Calculated properties

Formula & Case & Functional & Remark & Energy change on moving the solute from a substitutional site in bulk Mo to its most stable site on either fracture surface [eV] \\
\hline
V at the Σ3 (111)[1$\bar{1}$0] symmetric tilt grain boundary of bcc Mo & 0.69 nm² per solute atom & r²SCAN & not checked against measurements & 0.00 \\